Simulation summary

With DFT-HSE06, we obtain for Li2CdZnAs2 [R3m] a calculated smallest direct gap of 1.025 eV and a hole mass (harmonic mean over directions) of 0.160 m_e. Calculations on BaSrPt2Ga2Sn4 [Amm2, #38] with HSE12s yield a volume of 24.6 Å³ per atom.